Calculated properties

crystal & symmetry & theory & result \\
\hline
CuRbTe3 & C2/c & HSE06 & calculated band-gap energy 0.00 eV \\
SnHgAg2TeS3 & P1 & r²SCAN & formation energy from the elements -0.26 eV atom⁻¹ \\